First-principles data

TiCuAl6 [Fm-3m]; TM; volume 14.9 Å³/atom
Ge5 S2 Te3 [Cm, #8]; r2SCAN meta-GGA; lowest optical phonon at the zone centre (negative if imaginary) 38.43 cm⁻¹
MoNiCu [I4mm]; DFT (PBEsol) (remark: without LO-TO splitting); top optical phonon 257 cm-1
As3 Ga4 In1 N2 [R3m, #160]; r2SCAN meta-GGA; volume 18.9 Å³/atom
Be1 Ge2 Mg1 P4 [I-4, #82], -2% biaxial strain in the (110) plane; HSE06 hybrid DFT (remark: without LO-TO splitting); top optical phonon 555 cm-1
F6 Pb1 Sr1 [P312, #149]; DFT (PBEsol); bulk modulus 19 GPa
GaAl3AsSb3 [Amm2], at 2 GPa; N12; lowest optical phonon at the zone centre (negative if imaginary) 45.67 cm⁻¹
Br3 Pb1 [C2/m, #12], +3.38% shear strain between [100] and [010]; evGW0@PBEsol; calculated smallest direct gap 3.635 eV
Cu1 Ga1 S1 Te1 [I2<sub>1</sub>2<sub>1</sub>2<sub>1</sub>, #24], on the lattice of CuAlSTe; HSE06 hybrid DFT; calculated smallest direct gap 1.374 eV
Lu3 Mg1 O1 [Pm-3m, #221]; DFT (PBEsol); calculated band gap 0.00 eV
Al3 Rh4 Ti1 [I4/mmm, #139]; MACE-MPA-0 (machine-learned potential); elastic constant C44 100.8 GPa; Poisson's ratio (Hill average) 0.330; longitudinal speed of sound in a polycrystal 6.160 km/s; transverse speed of sound in a polycrystal 3.103 km/s; elastic Debye temperature 431.1 K
S2 Sn1 Zn1 [C2/m, #12]; HSE06 hybrid DFT; energy of formation -0.44 eV/atom
Au2 Hf1 Mg1 [P4/mmm, #123]; r2SCAN meta-GGA; energy of formation -0.54 eV/atom
CoNiAl2 [P4/mmm], on the lattice of CoNiZn2; PET-OMat-S (machine-learned potential) (remark: without LO-TO splitting); top optical phonon 322 cm-1
Ga1 Sb1 Sn1 Te4 [R3m, #160]; optB88-vdW (remark: doubtful: it includes the strain energy of another functional's geometry); energy of formation -0.17 eV/atom
As1 Mn2 [P4/nmm, #129]; PBEsol+SOC; density of states within about 0.2 eV of the Fermi level 1.009 states/eV per atom; largest spin moment on one atom 3.463 μB; largest orbital moment on one atom, in size 0.019 μB; vs experiment: ordered moment = 3.7 μB (Cu2Sb (C38) type, for Mn, 298 K, A site, neutron diffraction)
As2 Ge2 O1 [Cmc2<sub>1</sub>, #36]; optB86b-vdW; energy of formation -0.39 eV/atom
Bi1 Sb3 Se4 Te2 [Pm, #6]; r²SCAN+D3(BJ); energy of formation -0.23 eV/atom
Al1 In4 P2 Sb3 [Cm, #8], -0.5% biaxial strain in the (001) plane; r2SCAN meta-GGA; volume 29.7 Å³/atom
Al1 Ga3 P4 [P3m1, #156]; r²SCAN0; calculated smallest direct gap 3.224 eV
KCaBr3 [Cmcm], -0.75% biaxial strain in the (001) plane; HSE06 hybrid DFT (remark: without LO-TO splitting); top optical phonon 212 cm-1
LiBaOH [P4/nmm]; r2SCAN meta-GGA; static permittivity 20.4
W3TaGeSi7 [P4mm]; r2SCAN meta-GGA; volume 13.9 Å³/atom
La2 Mg1 [Cmcm, #63], +1% biaxial strain in the (001) plane; r²SCAN+D3(BJ); density of states within about 0.2 eV of the Fermi level 1.109 states/eV per atom
Cu1 Ni1 Sb2 Sr2 [P-6m2, #187], +1.2% biaxial strain in the (0001) plane; MACE-MPA-0 (machine-learned potential); energy relative to the unstrained cell 2.847 meV/atom; mean in-plane stress, positive in tension 1.441 GPa
Au1 K5 O2 Te1 [P4/mmm, #123]; r2SCAN meta-GGA (remark: without LO-TO splitting); top optical phonon 594 cm-1
Nb8 Pd1 [I4/mmm, #139]; MACE-MPA-0 (machine-learned potential); volume 17.9 Å³/atom
La1 Mg1 Y1 [I4mm, #107]; DFT (PBEsol); energy of formation -0.03 eV/atom
N3 Sb2 Ta1 [P4/mmm, #123]; r2SCAN meta-GGA (remark: without LO-TO splitting); top optical phonon 410 cm-1
Zr2Ta2CoIrSi4 [C222]; BEEF-vdW; energy of formation -0.46 eV/atom
In2Al2N3Sb [Pm], +3% biaxial strain in the (100) plane, other dimensions held; HSE06 hybrid DFT; density of states within about 0.2 eV of the Fermi level 0.080 states/eV per atom; energy relative to the unstrained cell 22.30 meV/atom; mean in-plane stress, positive in tension 6.776 GPa
LaScGa2 [P4/mmm], -0.5% uniaxial strain along [001]; r2SCAN meta-GGA; mean transverse strain 0.161 %